Stillinger-Weber (force field) run on Cd2Hg2STe3 [R3m] finished: elastic stiffness constant C44 = 17.14 GPa, VRH Poisson's ratio = 0.322, aggregate compressional wave velocity VP = 3.252 km s⁻¹, isotropic aggregate VS = 1.667 km s⁻¹, Debye temperature (elastic) = 176.2 K